First-principles data

PtPd$_2$Cu (001) [Cmcm, #63], slab thickness = 5.7 Å / HSE06 / work function: 5.3 eV